Computed values

compound	symmetry	system	functional	remark	result
zinc-blende GeSi	F-43m	substitutional zinc on the silicon site, an ordered alloy, net spin 2 μB at charge 0 and 1 μB at charge -1	DD-r²SCAN	the spin is unsure; depends on the cell's size	total mass-weighted distortion ΔQ (0/-1) 1.04 amu^½ Å; peak atomic displacement for the 0/-1 charge-state pair 0.05 Å
otherwise adsorbate-free InAs(110) surface	-	reaction C2H5* + H* → C2H6(g) (recombinative desorption) at two top atoms that face each other across a trough (In-C2H5 and As-H), 1.57 nm² cell	RPBE//r²SCAN+rVV10	not checked against measurements	reaction energy including product desorption -1.30 eV; ΔE_rxn (adsorbed products, before desorption) -1.12 eV; desorption energy of the gas-phase product -0.17 eV
zinc-blende GaAs	F-43m	As on Ga's site next to Ga on As's site, charge -1, spin 1/2, about C3v symmetry, nucleus: Ga with 4 As at 2.45 to 2.46 Å, 6.11 Å from the atom with the most spin, mean of 6 alike	PBEsol on HSE06 geometries	this charge is never the stable one; the isotropic part lacks core polarization	⁶⁹Ga isotropic hyperfine coupling 86.6 MHz; anisotropic part (A∥ − a_iso)/2 of the ⁶⁹Ga hyperfine interaction 1.59 MHz
reaction 3 Cu(P(CH3)3)Cp(g) + 3/2 [Al(CH3)2Cl]2(g) → Cu3Al(s) + Al(CH3)2Cp(g) + AlCl3(g) + 2 CpH(g) + 3 P(CH3)3(g) + 2 C2H4(g) + H2(g)	-	-	rev-vdW-DF2	this method missed its lab check, putting depositions too far uphill	electronic energy of reaction 2.42 eV; reaction Gibbs energy at 200 °C with all gaseous species at partial pressures of 1 bar -1.32 eV; reaction Gibbs energy at 300 °C with all gaseous species at partial pressures of 1 bar -2.01 eV; reaction Gibbs energy at 400 °C with all gaseous species at partial pressures of 1 bar -2.67 eV
TaN	P-6m2	Be migration by the vacancy mechanism, on N's site, paired with a vacancy of N	PBEsol on r²SCAN geometries	not checked against measurements; activation energies built on it missed their lab check	Em in the (001) plane 3.49 eV; upper limit on the migration energy for diffusion in all three dimensions 5.80 eV; highest saddle-point energy for solute jumps, relative to the most stable solute–vacancy pair 0.79 eV
B at the Σ3 (112)[1-10] symmetric tilt grain boundary in fcc Cu	-	interstitial, 3.19 solute atoms per nm²	DFT (r2SCAN)	the solute changed the boundary's structure	minimum B-Cu distance 2.03 Å; Bader charge qB of the B impurity -0.33 e; Δδn (normal expansion, relative to clean GB) 0.25 Å
unsupported (100) nanosheet of 6 cation layers taken from the Pbcn polymorph of TiO2 (isostructural with α-PbO2)	-	indexed on a 4.5 × 5.5 × 4.9 Å cell, with 3 H2O taken up on each face per 27 Å² cell	one-shot HSE06 on r²SCAN+rVV10 orbitals and geometries	not checked against measurements; these methods wrongly put other TiO2 phases below rutile	formation energy from bulk rutile (P42/mnm) and free H2O molecules at 0 K -77.0 meV per cation; total energy of the uncleaved crystal relative to that of bulk rutile (space group P42/mnm) -8.7 meV per cation
6-cation-layer (01-11) free-standing slab of La2O3 in the hexagonal P-3m1 phase	-	indexed on a 3.9 × 3.9 × 6.1 Å cell, 2×1 cell, with 1 × (O replaced by 2 Cl) on each face per 55 Å² cell	r²SCAN+rVV10	not checked against measurements	mean cation–anion bond length in cation layer 1 (numbered from the surface, average of the two faces) 2.489 Å; mean cation–anion bond length in cation layer 2 (numbered from the surface, average of the two faces) 2.443 Å; mean cation–anion bond length in cation layer 3 (numbered from the surface, average of the two faces) 2.448 Å
inward hopping of O at the Al termination of NiAl(100)	-	the most weakly bound atom of an adsorbed layer of 10.6 O atoms/nm² (7 per cell), with the others left on the surface, from its most stable site on the surface to that up to 2.15 Å deep	rev-vdW-DF2	not checked against measurements; the layer reconstructs the surface, and other reconstructions may be lower; metastable, as a structure with a displaced host atom lies lower; a whole plane shifted sideways, so it may depend on the slab's size; rough, as the saddle is mainly a motion of other atoms; the saddle leads to a state with a displaced host atom	ZPE correction to Ea -0.02 eV; prefactor of the rate constant at 300 °C 6.6e+12 s⁻¹
ZnTe (F-43m) with Al on 1.56% of the Zn sites (2.8×10²⁰ cm⁻³)	-	periodic array of neutral dopants, at the undoped r2SCAN+rVV10 lattice, no spin-orbit coupling	TASK on r²SCAN geometries	the same calculation in HSE06 missed its lab check; the sampled k-points may miss some valleys	shift of the absorption edge to higher energy in the dopant-free host with the same number of extra electrons in jellium 0.426 eV; m*_opt (undoped host + jellium, same electron concentration) 0.250 m₀; unscreened plasma energy Ep of the undoped host with an equal conduction-electron density on a uniform positive background 1.24 eV
gaseous NFCl2	-	name: dichlorofluoroamine	G0W0@ωB97X-D3(BJ)//ωB97X-D3(BJ)	-	binding energy of the occupied level numbered 1 from the HOMO, degenerate sets counted once 11.3 eV; binding energy of the occupied level numbered 2 from the HOMO, degenerate sets counted once 12.3 eV; binding energy of the occupied level numbered 3 from the HOMO, degenerate sets counted once 12.8 eV; binding energy of the occupied level numbered 4 from the HOMO, degenerate sets counted once 13.3 eV; binding energy of the occupied level numbered 5 from the HOMO, degenerate sets counted once 14.6 eV; binding energy of the occupied level numbered 6 from the HOMO, degenerate sets counted once 15.2 eV
wz-ZnO(10-10) surface, modified from bare by replacing O with 2 F (4.5 nm⁻²)	-	recoil ejection of ZnF from the surface, kick along the outward normal to the group ZnF as a whole with ligands that it shared with its neighbours, which has 1 Zn-O, 4 Zn-F and 1 F-Zn bonds to the surface and whose Zn lies 0.88 Å below the highest atom, 1.34 nm² cell at 0 K	HSE06 on r²SCAN geometries	not checked against measurements	single-point removal energy of neutral ZnF with no geometry optimization 8.70 eV
*CH3CH2OH → *CH2CH2OH + *H on CO*-precovered Ir(111), 7.8 CO* nm⁻²	-	1.03 nm² cell	RPBE//rev-vdW-DF2	the barrier may be too high, as the path starts above the reactants' lowest state; the layer rearranges into a higher form than its reference, and a lower one may exist	ETS relative to the gas-phase reactant 2.37 eV; transition-state destabilization relative to the clean surface, both energies referenced to the gas (positive = less stable) 1.44 eV
water-solvated [Ge(C6H5O)(OH)3(H2O)] complex	-	trigonal bipyramidal, singlet, ligand bound by 1 phenolic O; ligand, in any protonation state: phenolate	ωB97M-V/SMD//B3LYP-D4 with 12 explicit outer waters	-	sum of IAO charges on the outer-shell water molecules 0.06 e
HfO2	Pca2_1	substitutional scandium on the hafnium site, net spin 1 μB at charge 0 and 0 μB at charge -1	DD-r²SCAN	the same atoms are lower as another defect; from an extrapolated curve; such values missed their lab check	reorganisation energy λ for q = 0, starting at the q = -1 equilibrium geometry 1.21 eV; HR factor, q = 0, starting at the q = -1 geometry 35
AlInP2	P-4m2	substitutional germanium on the aluminum site	DD-RSH-CAM	a charge may not be stable; this method missed its lab check on levels	emission FWHM at 300 K for hole capture in charge state 0 0.31 eV
ZnF2* on Pt(111)	-	-	RPBE//rev-vdW-DF2	the same calculation in rev-vdW-DF2 missed its lab check on binding energies	harmonic free energy of adsorption at 10 Pa and 200 °C 0.65 eV; harmonic free energy of adsorption at 10 Pa and 300 °C 0.86 eV; harmonic free energy of adsorption at 10 Pa and 400 °C 1.07 eV
SiH3N(CH3)2* → N(CH3)2* + SiH3* step on a mixed Co/Si-terminated CoSi(100) slab carrying 3.4 co-adsorbed CO per nm²	-	1.17 nm² cell	optB88-vdW//rev-vdW-DF2	the same calculation in rev-vdW-DF2 missed its lab check on clean surfaces' barriers; an adsorbed state may be short-lived; it may split as it lands; only an estimate, as no saddle converged	forward barrier Ea,fwd, referenced to the adsorbed reactant 1.28 eV
4H-SiC	P63mc	Be on Si's site next to S on C's site, in its lowest form at each charge	hybrid DFT (HSE06)	not checked against measurements	thermodynamic transition level ε(+1/0) relative to the valence band maximum at a hydrostatic volumetric strain of -1.5% 0.081 eV; thermodynamic transition level ε(+1/0) relative to the valence band maximum at a hydrostatic volumetric strain of +1.5% 0.107 eV; (+1/0) charge transition level above the VBM at -2% biaxial strain in the (001) plane 0.055 eV; (+1/0) charge transition level above the VBM at +2% biaxial strain in the (001) plane 0.013 eV; defect level E(+1/0) − Ev in the most stable orientation, uniaxially stressed along [100] to -1% strain 0.051 eV; defect level E(+1/0) − Ev in the most stable orientation, uniaxially stressed along [100] to +1% strain 0.077 eV
GaP(110) at zero adsorbate coverage	-	etch step COF2(g) → COF (on 1 P) + F (on 1 Ga) (COF2 breaking its C-F bond), 1.25 nm² cell	ωB97M-V//r²SCAN+rVV10	not checked against measurements; the adsorbed state is a chemically bound adduct; the path starts from an adduct	initial-state adsorption energy E_ads (negative values indicate binding) -0.64 eV
oxidation of the In–As bond in the InAs cluster model In(OH)2(H2O)-AsH2 by HO2⁻ in water	-	3 further explicit waters, etchant at 1 mol/L, a second alternative to the lowest path found, multistep oxidation	ωB97M-V/SMD//B3LYP-D4	this method missed its lab check; probably too high, as this functional overestimates saddles with a long O-O bond; the metal has fewer neighbors than in many solids, so may react far more easily than its film; the metal may hold too few waters; ωB97M-V's barriers on metals are below measured ones	Gibbs free energy barrier at 25 °C (largest rise from the reactants or any preceding minimum) 121.5 kJ mol⁻¹
As2GaIn	-	struck As lattice atom, CuAu-ordered zinc blende structure, bonded to 2 Ga and 2 In, 144-atom cell at 0 K, kicked about 3° off [1-11], 5° from pointing at a bonded neighbour, on a line that passes 0.2 Å from the Ga atom 2.5 Å ahead, one trajectory after a recoil of 9.95 eV	HSE06 on r²SCAN geometries	not checked against measurements	stored energy E_stored of the displacement damage after structural relaxation 4.89 eV
decomposition of adsorbed Ru(CH3C(CH2)CH3)Cl(CO)3 to adsorbed RuCl(CO)3 and CH3C(CH2)CH3 species on the Al/Ru-terminated (110) surface of RuAl	-	-	harmonic transition-state theory on RPBE//rev-vdW-DF2	the barrier may be far too high, as the path may not begin at the reactant's lowest pose	log10(k_rev/s⁻¹) at 300 °C, per site at unit coverages 6.4
Al(CH3)F(ads) → AlF(ads) + CH3(ads) on Ni2Al3(10-11) with Al termination	-	-	optB88-vdW//rev-vdW-DF2	this method puts whole depositions too far uphill	reaction energy relative to isolated adsorbed species, without coadsorbate interactions -0.29 eV
a-GaZnO (Ga:Zn = 2:1)	-	O atom (bonded to 2 Ga and 2 Zn; 2.76 Å from the defect) at an O vacancy (charge 0; the missing O was bonded to 2 Ga and 1 Zn; nearest metals Ga at 1.4 Å, Ga at 1.6 Å, Zn at 2.4 Å, Ga at 3.1 Å and Ga at 3.3 Å)	DFT (r2SCAN)	such values missed their lab check; a learned potential made the glass	¹⁷O QCC (C_Q) 2.42 MHz; EFG tensor asymmetry 0.78
Si2N2O	Cmc21	F on O's site, net spin 0 μB at charge +1 and 1 μB at charge 0	r²SCAN + one-dimensional multiphonon theory with HSE06 coupling	one charge is never the lowest (negative U); one vibration describes it poorly; from an extrapolated curve; other routes probably dominate; such values missed their lab check badly, and real capture can be far faster	electron-capture cross section of the +1 charge state at 300 K, direct multiphonon process 1.6e-16 cm²
interstitial oxygen in amorphous indium zinc oxide (In:Zn = 1:3)	-	at a site where it rests at charge 0 as a peroxide ion, with O bonded to Zn at 1.98 Å, Zn at 2.04 Å, Zn at 2.42 Å, and O bonded to Zn at 1.98 Å, Zn at 2.04 Å	DD-PBE0	a learned potential made the glass; not checked against measurements, and a related check on crystals missed; one site in one model; includes a lasting rearrangement of the glass	transition level (0/2−) below Ec 0.85 eV
an N dangling bond (backed by three Ga) with added F near the interface of SiO2 on the polar faces of Al0.25Ga0.75N	-	1.1 Å into the Al0.25Ga0.75N from interface 2, the N face, (000-1), of Al0.25Ga0.75N against SiO2	DFT (r2SCAN)	one site in one model; the site was built around H, so may be tight; a lower structure may be missing; not checked against measurements	binding energy (bound if positive) versus interstitial F at a depth of 4.8 Å in Al0.25Ga0.75N, Fermi energy at mid-gap of Al0.25Ga0.75N 0.69 eV
gaseous MoCl3(OMe)	-	name: trichloro(methoxo)molybdenum	G0W0@ωB97X-D3(BJ)//ωB97X-D3(BJ)	not checked against measurements	binding energy of the occupied level numbered 19 from the HOMO, degenerate sets counted once 23.1 eV; binding energy of the occupied level numbered 20 from the HOMO, degenerate sets counted once 24.7 eV; binding energy of the occupied level numbered 21 from the HOMO, degenerate sets counted once 31.4 eV
clean monoclinic ZrO2(-111) slab	-	C atom (bonded to 3 H and S) of intact adsorbed MeSH, coverage 0.75 per nm²	PBEsol ΔSCF on r²SCAN+rVV10 geometries	not checked against measurements; at best metastable, as a reacted form is lower	core-level C 1s binding-energy shift (relative to C bonded to 3 H and S in gaseous MeSH) -0.80 eV
Ge(100)-(2×1), with one H on each dimer atom	-	band of the antisymmetric Hf-N stretch of N bonded to two C and Hf (mixed with the N-C stretch of CH2 bonded to C and N; one mode per cell) at the reacting site after the step Ge-H* + Hf(NEtMe)4 → Ge-Hf(NEtMe)3* + HNEtMe, 1.3 nm² cell	r²SCAN+rVV10	the product may have lower forms	mean bond length ⟨r⟩ of the stretching bonds 2.006 Å; Cartesian IFC between the bonded atoms in the bond direction 19.9 eV/Å²; portion of the band attributable to the stated motion 39 %
amorphous multicomponent oxide with In, Ga and Zn cations in a mole ratio of 5:1:3	-	O atom (bonded to 2 In and 1 Zn; to 3 In and 1 Zn without the defect; 3.88 Å from the defect) at interstitial H (charge +1; as a hydroxyl; nearest metals Zn at 2.4 Å, Ga at 2.4 Å, In at 2.4 Å, In at 2.5 Å and Zn at 2.6 Å)	HSE06 on r²SCAN geometries	such values missed their lab check; a learned potential made the glass	¹⁷O QCC (C_Q) 4.16 MHz